First-principles data

At the r²SCAN+rVV10 level, rutile TiO2 codoped with 2 In_Ti and 1 W_Ti per 16 f.u. (space group P1, fully optimized lattice, most stable atomic arrangement found) (remark: not checked against measurements; the rutile cell can't hold a distortion that may lower it) shows a maximum atomic displacement of O relative to its ideal position of 0.21 Å. At the r²SCAN+rVV10 level, anatase TiO2:Lu,Ta (1 Lu and 1 Ta at Ti sites, 16-formula-unit cell) (Pm-symmetry configuration, lowest in energy of those found, stress σ = 0) (remark: not checked against measurements) shows a maximum atomic displacement of O relative to its ideal position of 0.22 Å.